Computed values

With DFT-HSE06, we obtain for a Nb–C defect pair ($\mathrm{Nb_{Zr}}$–$\mathrm{C_{O}}$) in monoclinic zirconium oxide (space group P2$_{1}$/c) (charge 0, spin 1/2, on the O site with 4 Zr at a mean 2.21 Å, about C1 symmetry, nucleus: Zr with 6 O at 2.04 to 2.29 Å and 1 C at 2.38 Å, 2.38 Å from the atom with the most spin) (remark: hardly checked against measurements for such a metal; this charge is never the stable one; the isotropic part is numerically unsure by about 3 MHz; the isotropic part lacks core polarization) a ⁹¹Zr isotropic hyperfine coupling constant of -51.2 MHz.